Relaxed structures from a DFT study of the aqueous cleavage of the Si-O bond of SiF3-OAl(OH)3⁻ (a cluster model of a silicate of Al) by acid hydrolysis with H3O⁺; 3 further explicit waters

They can include metastable forms and fragments. Learned potentials proposed many of the starting structures.

The reactants' complex (1 Al, 3 F, 12 H, 8 O and 1 Si atoms, singlet), relaxed in B3LYP-D4 in a continuum of water:
25
pbc="F F F"
O 1.798 -1.224 -1.167
Al 0.32 -0.37 -0.815
O -1.187 -1.221 -1.077
O 0.512 0.125 0.926
O 0.141 1.161 -1.649
Si -0.639 2.439 -2.081
F -0.971 3.433 -0.878
F -2.044 2.14 -2.774
F 0.17 3.318 -3.135
O -1.5 1.554 1.715
O -3.166 0.305 -0.015
O 2.956 -2.747 0.732
O 1.431 -1.587 2.632
H 1.903 -1.623 -2.041
H -1.258 -2.14 -0.785
H 0.852 -0.522 1.635
H -0.234 0.701 1.311
H 1.972 -1.175 3.324
H -1.364 2.473 1.435
H -3.56 0.83 -0.728
H -2.5 -0.285 -0.457
H 3.896 -2.516 0.771
H 2.58 -2.192 -0.004
H -2.18 1.188 1.087
H 2.073 -2.06 2.036

The products' complex (1 Al, 3 F, 12 H, 8 O and 1 Si atoms, singlet), relaxed in B3LYP-D4 in a continuum of water:
25
pbc="F F F"
O -0.167 0.349 1.633
Al -1.584 0.964 0.652
O -1.358 0.153 -0.986
O -2.951 0.298 1.465
O -1.395 2.637 0.276
Si 2.274 0.584 -1.166
F 1.753 -1.019 -0.911
F 3.657 0.003 -1.816
F 2.823 2.17 -1.434
O -0.6 -2.34 -0.693
O -0.289 -2.197 2.049
O 2.168 0.845 0.49
O 0.924 0.831 -2.138
H -1.069 -2.454 2.566
H -1.255 -0.847 -0.94
H -3.843 0.53 1.173
H 0.32 -2.061 -0.892
H 0.749 0.531 1.262
H -0.801 -3.076 -1.292
H -0.201 -0.642 1.877
H -0.493 -2.454 1.12
H -0.554 0.456 -1.513
H 2.449 1.731 0.767
H 0.876 1.716 -2.532
H -1.433 3.293 0.985

An intermediate (1 Al, 3 F, 12 H, 8 O and 1 Si atoms, singlet), relaxed in B3LYP-D4 in a continuum of water:
25
pbc="F F F"
O -1.391 1.056 0.19
Al 0.336 1.614 0.358
O 0.841 1.857 -1.397
O 0.283 3.13 1.175
O 1.328 0.345 0.918
Si 1.422 -1.21 1.376
F 2.924 -1.83 1.622
F 1.31 -0.877 3.04
F 1.576 -1.782 -0.293
O 0.853 -0.466 -2.47
O 0.045 -2.171 1.524
O -1.867 -0.067 -2.102
O -2.172 -0.626 1.996
H -1.753 0.453 0.928
H 0.437 2.554 -1.94
H 1.102 3.518 1.512
H 0.901 0.997 -1.949
H 1.389 -0.706 -3.241
H -0.961 -0.346 -2.367
H 1.176 -1.013 -1.71
H -0.186 -2.637 0.707
H -1.634 0.615 -0.694
H -2.384 -0.885 -2.036
H -2.169 -0.274 2.9
H -1.406 -1.25 1.95

An intermediate (1 Al, 3 F, 12 H, 8 O and 1 Si atoms, singlet), relaxed in B3LYP-D4 in a continuum of water:
25
pbc="F F F"
O 2.287 -2.113 -1.032
Al 1.041 -0.99 -0.525
O 2.052 0.583 -1.214
O -0.279 -0.559 -1.794
O 0.831 -0.169 0.998
Si 0.307 1.205 1.667
F 1.329 2.22 0.671
F -0.779 0.389 2.764
F 1.111 1.779 2.975
O -0.025 -2.485 0.097
O -1.957 -1.826 1.735
O -0.994 2.067 1.036
O -1.176 1.84 -1.679
H 3.063 -1.727 -1.458
H 1.868 1.381 -0.659
H -1.123 2.032 -0.708
H -0.823 -2.279 0.68
H -0.254 -3.219 -0.494
H 2.007 0.844 -2.148
H -2.775 -1.54 1.301
H -1.58 -1.012 2.14
H -1.849 1.819 1.419
H -0.602 2.495 -2.106
H -0.627 0.408 -1.81
H -1.05 -1.145 -1.855

An intermediate (1 Al, 3 F, 12 H, 8 O and 1 Si atoms, singlet), relaxed in B3LYP-D4 in a continuum of water:
25
pbc="F F F"
O 2.387 -2.287 0.421
Al 1.059 -1.357 -0.165
O 1.608 -0.182 -1.475
O -0.226 -2.298 -0.875
O 0.218 -0.295 1.024
Si 0.846 1.142 1.894
F 2.34 0.635 1.451
F 1.529 2.437 2.721
F 0.197 0.571 3.276
O -0.269 1.468 -1.77
O -2.384 -0.417 1.014
O -0.071 2.124 0.915
O -2.12 -0.574 -1.697
H 3.113 -1.846 0.883
H 2.487 0.229 -1.432
H 0.006 -3.04 -1.448
H -0.299 1.791 -0.839
H 0.893 0.558 -1.684
H -1.021 0.831 -1.839
H -2.516 -0.408 0.035
H -2.771 0.413 1.335
H -0.003 3.072 1.107
H -0.793 -0.367 1.054
H -1.471 -1.31 -1.532
H -2.736 -0.888 -2.375

An intermediate (1 Al, 3 F, 12 H, 8 O and 1 Si atoms, singlet), relaxed in B3LYP-D4 in a continuum of water:
25
pbc="F F F"
O 2.472 -1.903 -0.202
Al 1.102 -0.883 -0.453
O 1.507 0.701 -1.297
O -0.062 -1.644 -1.512
O 0.074 -0.429 0.983
Si 0.692 0.473 2.301
F -0.817 0.469 3.019
F 2.18 0.438 1.425
F 0.669 2.099 2.163
O -0.511 1.978 -2.147
O -2.425 -0.83 0.762
O 1.379 -0.226 3.629
O -2.203 -0.125 -1.858
H 3.166 -1.599 0.399
H 2.154 1.298 -0.886
H -2.798 -0.398 -2.572
H -0.763 2.698 -1.548
H -1.235 1.302 -2.074
H 0.709 1.272 -1.644
H -2.565 -0.537 -0.173
H -2.931 -0.214 1.313
H 2.328 -0.406 3.552
H -0.948 -0.607 0.947
H -1.437 -0.77 -1.86
H 0.263 -2.154 -2.266

The products' complex (1 Al, 3 F, 12 H, 8 O and 1 Si atoms, singlet), relaxed in B3LYP-D4 in a continuum of water:
25
pbc="F F F"
O 2.247 0.792 0.791
Al 0.438 1.538 0.68
O 0.541 0.989 -1.137
O -0.239 0.403 1.862
O 0.877 3.196 0.997
Si -1.814 -1.672 -0.863
F -1.146 -3.049 -1.582
F -3.289 -2.381 -0.906
F -2.598 -0.265 -0.202
O -1.409 2.039 0.27
O 1.929 -1.732 0.152
O -1.276 -0.68 -2.119
O -0.838 -1.831 0.466
H 0.956 -1.878 0.244
H 1.393 0.665 -1.473
H 0.41 -0.019 2.441
H -1.988 1.257 0.081
H 2.241 -0.205 0.623
H -1.557 2.678 -0.446
H 2.745 0.95 1.609
H 2.346 -2.423 0.689
H -0.176 0.433 -1.574
H -0.815 -1.161 -2.824
H -0.787 -1.036 1.061
H 1.809 3.392 1.16
